First-principles data

DFT (PBEsol) run on Co substituting for Si at the Σ5 (310)[001] symmetric tilt grain boundary in fluorite NiSi2, one solute atom per 0.92 nm² (remark: not checked against measurements; a lower, rearranged form isn't counted; the fracture surfaces are metastable; the cut leaves faces that lie above the crystal's plain ones) finished: Rice-Wang change in the work of separation per solute atom (negative if embrittling) (solute left where the cleavage finds it) = 1.03 eV
LC-ωPBE-D3(BJ)/SMD//B3LYP-D4 run on cleavage of Ge-O in Ge(OH)₃-OH by aqueous H₂O₂ with retention of its O-O bond, 3 further explicit waters, etchant at 1 mol/L, associative path (remark: this method missed its lab check; in ωB97M-V/SMD it lies below a neighboring minimum, so is no barrier from that side) finished: Gibbs energy of the first transition state relative to the separated reactants (Ge-O forms and H transfer, 25 °C) = 53.7 kJ/mol
rev-vdW-DF2 run on a single Au adatom on bare ZrN(100) (remark: the same calculation in r2SCAN+rVV10 missed its lab check on barriers; the program warned about an electronic state) finished: hopping diffusion barrier in the easiest direction = 0.068 eV
r2SCAN + harmonic transition-state theory run on regular Si–O bond, near-interface, SiO₂ on Si₀.₇₅Ge₀.₂₅(001), strained to Si, 0.8 Å into the amorphous SiO2 from interface 1, total charge 0, reaction: Si-O + H2O → Si-OH + H-O (remark: one path at one site in one model; the bonds that change differ from those named; only H's modes are counted, with one too many at the saddle; no tunnelling; not checked against measurements) finished: kinetic isotope effect on the forward rate, hydrogen over deuterium (at 125 °C) = 2.0, kinetic isotope effect on the forward rate, hydrogen over deuterium (at 400 °C) = 1.5, kinetic isotope effect on the reverse rate, hydrogen over deuterium (at 125 °C) = 1.8, kinetic isotope effect on the reverse rate, hydrogen over deuterium (at 400 °C) = 1.4
DFT (r2SCAN) run on Ge at the Ir(111)/TiN(111) coincidence interface with Ti-terminated TiN, substituting on the most compressed Ir site, one solute atom per 1.02 nm², matched at 16:13 surface cells, rotated by 13.9°, TiN strained by 0.8% and 0.8% (remark: not checked against measurements; an idealized interface, with no sites tried inside the TiN) finished: segregation energy from a substitutional site in bulk Ir (negative if bound) = -0.09 eV
PBEsol ΔSCF on r2SCAN+rVV10 geometries run on clean (10-10) surface of β-Si₃N₄, C atom (in CH3Al; bonded to 3 H and Al) of reacted AlMe3 (split into CH3Al (on N) and 2 × CH3 (on Si)), coverage 0.76 per nm² (remark: not checked against measurements; other products may be lower) finished: core-level C 1s binding-energy shift (relative to C bonded to 3 H and Al in gaseous AlMe3) = 0.32 eV
DFT (r2SCAN) run on monoclinic ZrO₂ (P2₁/c, #14), complex formed by scandium incorporated on the zirconium sublattice and germanium incorporated on the zirconium sublattice, charge -1, atom: Ge with 6 O at 1.86 to 2.23 Å, part of the defect finished: Bader charge of Ge (ground state) = 2.47 e
PBEsol ΔSCF on r2SCAN+rVV10 geometries run on clean Cu₂O(111) surface, C atom (bonded to 3 H and C; one of 2 alike) of intact adsorbed iPrOH, coverage 0.81 per nm² (remark: its lab check passed, but had no case like this; another termination may be more stable; the surface is metastable, as it has a lower form; includes a rearrangement of the slab) finished: core-level C 1s binding energy (from the vacuum level of the adsorbate-free surface, calibrated to one measured line) = 290.23 eV
r2SCAN+rVV10 run on bare InP(110), etch step *InCl + HCl(g) → *InCl-Cl + H (on 1 P), where Cl is shared with In (HCl splitting its H-Cl bond; once the site has reacted with 1 HCl), 1.47 nm² cell (remark: the saddle covers only a later part of the step) finished: In-Cl distance at the transition state (a bond that the reaction forms) = 2.75 Å, Cl-H distance at the transition state (a bond that the reaction breaks) = 3.11 Å, lower bound on the transition state's imaginary frequency = 31 cm-1
PBEsol ΔSCF on r2SCAN+rVV10 geometries run on hydroxylated monoclinic HfO2(-111), with 2.3 terminal OH and 2.3 bridging OH per nm², surface Hf atom (bonded to 6 O, and to O of the adsorbate; 1.8 Å below the adsorbate-free surface's top heavy atom) beside intact adsorbed SiMe3(OH), coverage 0.76 per nm² (remark: its lab check passed, but had no case like this; its calibration, in a metal, may not carry over; less sure for a transition metal in a compound) finished: core-level Hf 4f7/2 binding energy (from the vacuum level of the adsorbate-free surface, calibrated to one measured line) = 21.15 eV
r2SCAN ΔSCF on r2SCAN+rVV10 geometries run on clean Ge(100)-p(2×2) surface with asymmetric dimers, surface Ge atom (bonded to 3 Ge, and to In of the adsorbate; 0.2 Å below the adsorbate-free surface's top heavy atom; one of 2 alike) beside the adsorbed product of the step InMe3 → InMe2* + Me*, coverage 0.78 per nm² (remark: its lab check passed, but had no case like this; a 3p hole stands in for the 3d one; the product may have lower forms) finished: core-level Ge 3d5/2 binding energy (from the vacuum level of the adsorbate-free surface, calibrated to one measured line) = 33.28 eV, core-level Ge 3d5/2 binding-energy shift (relative to the substrate's own line) = -0.52 eV, initial-state part of the Ge 3d5/2 shift (relative to the substrate's own line) = -0.53 eV, final-state (screening) part of the Ge 3d5/2 shift (relative to the substrate's own line) = 0.01 eV
G0W0@ωB97X-D3(BJ)//ωB97X-D3(BJ) run on gaseous SiMe(NMe2)2, name: bis(dimethylamido)(methyl)silicon (remark: not checked against measurements) finished: binding energy of occupied level 7 (counted from the highest, with levels of like energy grouped) = 11.7 eV, binding energy of occupied level 8 (counted from the highest, with levels of like energy grouped) = 12.2 eV, binding energy of occupied level 9 (counted from the highest, with levels of like energy grouped) = 13.0 eV, binding energy of occupied level 10 (counted from the highest, with levels of like energy grouped) = 13.7 eV, binding energy of occupied level 11 (counted from the highest, with levels of like energy grouped) = 14.0 eV, binding energy of occupied level 12 (counted from the highest, with levels of like energy grouped) = 15.0 eV
DD-PBE0 on HSE06 geometries run on hafnon (HfSiO₄), nickel incorporated on the hafnium sublattice, charge 0, spin 1, about C1 symmetry, nucleus: Hf with 8 O at 2.08 to 2.29 Å, 3.28 Å from the atom with the most spin finished: net spin on the atom (in its Voronoi cell) = 0.000 electrons
binary-encounter-Bethe (BEB) theory on G0W0 levels//ωB97X-D3(BJ) run on gaseous NH2Cl, name: chloroamine (remark: not checked against measurements) finished: total electron-impact ionization cross section at 100 eV = 6.02 Å², total electron-impact ionization cross section at 200 eV = 4.76 Å², total electron-impact ionization cross section at 500 eV = 2.78 Å², total electron-impact ionization cross section at 1000 eV = 1.68 Å²
DFT (r2SCAN) run on Mo (Im-3m), free-standing 0.46 nm thick (111) film, 5 atomic layers, 300 K, current along [10-1] (remark: not checked against measurements; very sensitive to the Fermi level) finished: ballistic conductance per width = 1.35 G₀/nm, ballistic conductance per cross-sectional area = 0.230 ×10¹⁵ S/m², ratio to the bulk's ballistic conductance per area = 0.200, ratio to the bulk's conductivity (at the same constant relaxation time) = 0.0541
r2SCAN+rVV10 run on Ni cluster with 4 atoms on Pt(111), lowest form found, unreacted with the surface (remark: this method missed its lab check; the program warned about an electronic state) finished: binding energy per atom against isolated adatoms (positive if bound) = 0.14 eV, energy to detach one atom as an isolated adatom = 0.06 eV, energy per atom relative to the bulk metal = 0.53 eV, binding energy per atom against free atoms (positive if bound) = 4.32 eV, energy to split into adsorbed clusters of 2 and 2 atoms = 0.62 eV
RPBE//rev-vdW-DF2 run on Cl loss from MoCl₅* to give MoCl₄* and Cl* on the Si-terminated (112) facet of tetragonal-phase MoSi₂ already carrying 5.6 I adatoms per nm², 1.24 nm² cell (remark: the surface itself rearranges; the layer rearranges into a higher form than its reference, and a lower one may exist; the search may have missed a lower arrangement of the layer; it binds differently on the clean surface; the top lies below the separated reactants or products) finished: energy of the transition state less that on the clean surface, both relative to the gas = 2.87 eV
HSE06 on r2SCAN geometries run on amorphous InGaO_x (In/Ga = 1/2), O atom (bonded to 1 In and 2 Ga; 3.39 Å from the defect) at an O vacancy holding one H (charge +1; as H on metal; the missing O was bonded to 1 In and 3 Ga; nearest metals Ga at 1.9 Å, Ga at 1.9 Å, Ga at 2.4 Å, In at 2.7 Å and Ga at 3.2 Å) (remark: such values missed their lab check; a learned potential made the glass) finished: quadrupole coupling C_Q of ¹⁷O = 5.90 MHz
rev-vdW-DF2 run on CH₃O(ads) on Ir(100), 1.19 nm² cell finished: work function (5.0 per nm²) = 3.85 eV, mean Bader charge per adsorbate (5.0 per nm²) = -0.42 e, work function (6.7 per nm²) = 3.67 eV, mean Bader charge per adsorbate (6.7 per nm²) = -0.45 e, work function (7.6 per nm²) = 3.53 eV, mean Bader charge per adsorbate (7.6 per nm²) = -0.44 e
RPBE//r2SCAN+rVV10 run on low-cristobalite SiO₂(101) carrying 4.9 single (Q³) SiOH groups per 100 Å², reaction Ge-O-H* + SiH3(NiPr2) → Ge-O-SiH3* + HNiPr2 (next cycle's ligand exchange; following O-H* + GeCl4 → O-GeCl3* + HCl and then O-GeCl3* + H2O → O-GeCl2(OH)* + HCl and then O-GeCl2(OH)* + H2O → O-GeCl(OH)2* + HCl and then O-GeCl(OH)2* + H2O → O-Ge(OH)3* + HCl; the grafted Ge is bonded to one O of the surface), 1.63 nm² cell (remark: r2SCAN+rVV10 missed its lab check on barriers; a higher saddle may lie on the way; the saddle covers only a later part of the step) finished: activation barrier (largest rise from a minimum to a saddle) = 0.27 eV, transition-state energy (relative to the separated reactants) = 0.59 eV, overall barrier (largest rise from any state to a later one, desorption included) = 0.59 eV
PBEsol ΔSCF on r2SCAN+rVV10 geometries run on hydroxylated α-Al₂O₃ (0001) facet with bridge-bonded OH at a surface concentration of 15.3/nm², C atom (bonded to 3 H and C) of intact adsorbed AlH3(NEtMe2), coverage 0.73 per nm² (remark: its lab check passed, but had no case like this) finished: core-level C 1s binding energy (from the vacuum level of the adsorbate-free surface, calibrated to one measured line) = 289.92 eV
LAK ΔSCF on r2SCAN geometries run on InGaZnO₄ in the amorphous phase, In atom (neighbours O at 2.06, 2.08, 2.11, 2.18 and 2.18 Å; nearest metal Zn at 3.24 Å; 2.16 Å from the defect) at an O vacancy (charge +2; the missing O was bonded to 2 In and 2 Ga; nearest metals In at 2.2 Å, Ga at 2.3 Å, Ga at 2.4 Å, In at 2.7 Å and Ga at 3.3 Å) (remark: not checked against measurements; a learned potential made the glass; without the cell's charged background, about 0.2 eV higher per unit of positive charge) finished: core-level In 3d binding-energy shift (relative to its element's mean in the defect-free film) = 0.36 eV
PBEsol on rescaled r2SCAN geometries run on an extra O atom in amorphous ZrB2, mean over cells, without zero-point energy (remark: not checked against measurements; a most stable site has a host atom moved to another place, and a lower one may have been missed; a cell of the glass isn't fully settled; a learned potential made the glass) finished: solution energy at the most stable site (per atom, from triplet O2 gas) = -3.87 eV
r2SCAN ΔSCF run on a-In–Ga–Zn–O with cation ratio In:Ga:Zn = 1:3:6, O atom (neighbours Zn at 1.85 Å (which has 3 O), Ga at 1.96 Å (5 O), Zn at 1.98 Å (4 O), Zn at 2.10 Å (4 O); 3.27 Å from the defect) at an O vacancy (charge 0; the missing O was bonded to 4 Zn; nearest metals Zn at 1.6 Å, Zn at 1.8 Å, Zn at 1.9 Å, Zn at 2.6 Å and Ga at 3.5 Å) (remark: not checked against measurements; a learned potential made the glass) finished: core-level O 1s binding-energy shift (relative to its element's mean in the defect-free film) = -0.32 eV
DD-RSH-CAM run on InAlP2 (P-4m2), Sr on In's site (remark: this method missed its lab check on levels) finished: emission width at 300 K (electron capture at charge 0) = 0.30 eV
PBEsol on r2SCAN geometries run on single interstitial Ir atom in a-La₂O₃, charge +1, Fermi level at mid-gap, mean over cells' lowest sites (remark: not checked against measurements; a learned potential made the glass; the glass settled further in some cells) finished: solution energy (against bulk Ir) = 1.70 eV, solution energy (against a free Ir atom) = -6.68 eV
DFT (r2SCAN) run on amorphous GaZnO_x (Ga/Zn = 1/2), Zn atom (bonded to 3 O and 2 H; to 4 O without the defect; 1.70 Å from the defect) at an O vacancy holding two H (charge 0; as two H on metals; the missing O was bonded to 2 Ga and 1 Zn; nearest metals Zn at 1.7 Å, Ga at 2.3 Å, Ga at 2.3 Å, Zn at 3.4 Å and Ga at 3.4 Å) (remark: not checked against measurements; a learned potential made the glass; with the core hole its sign may differ) finished: initial-state Zn 1s binding-energy shift (relative to its element's mean in the defect-free film) = 1.19 eV, initial-state Zn 1s binding-energy shift (relative to the same atom without the defect) = 0.83 eV
RPBE on r2SCAN geometries run on Ni₂Si (Pnma, #62), tungsten incorporated on the silicon sublattice, rich limits set by the pure elements or spontaneous vacancies, ignoring other compounds (remark: not checked against measurements) finished: solution energy (Ni-rich, W from bulk W) = 1.20 eV, solution energy (Si-rich, W from bulk W) = 2.75 eV
r2SCAN+rVV10 run on Ru(0001), with a quarter layer of O in hcp hollows (2×2), surface Ru atom (bonded to 9 Ru, and to C of the adsorbate; 1.2 Å below the adsorbate-free surface's top heavy atom; one of 2 alike) beside intact adsorbed NiCp2, coverage 0.99 per nm² (remark: partly dissociated, with a bond stretched by over 18%) finished: shortest bond length Ru-Ru = 2.59 Å, longest bond length Ru-Ru = 2.72 Å, bond length Ru-C (to the adsorbate) = 2.24 Å
rev-vdW-DF2 run on subsurface interstitial F under the ferromagnetic Co(0001) surface, the most weakly bound atom of an adsorbed layer of 10.5 F atoms/nm² (5 per cell), with the others left on the surface, most stable site 2.15 to 4.3 Å deep (remark: metastable, as a structure with a displaced host atom lies lower) finished: height of F above the clean surface's top atoms = -3.00 Å, distance from F to the nearest Co = 1.89 Å, distance from F to the nearest other F of the layer = 5.08 Å, Bader charge of F = -0.72 e, change in the slab's magnetic moment = 3.0 μB
PBEsol on HSE06 geometries run on quartz-type GeO₂, oxygen–germanium divacancy, charge +1, spin 1/2, about C1 symmetry finished: net spin on all the Ge atoms = 0.00 electrons, net spin on all the O atoms = 1.00 electrons
PBEsol on r2SCAN+rVV10 geometries run on a shorted capacitor of wurtzite Al0.67Sc0.33N (0001) between Mo(110) electrodes, 8 cation planes thick, ordered alloy with zigzag chains of the rarer cation, bcc Mo strained to fit the film, single domain, with Ti in place of the metal of the electrode's first plane at its top interface, at the bottom electrode (remark: the same calculation in r2SCAN+rVV10 missed its lab check; an interface reacted; includes any change in the interface's bonding) finished: change in the electron barrier on polarization switching (pointing away from the electrode minus toward it) = -0.39 eV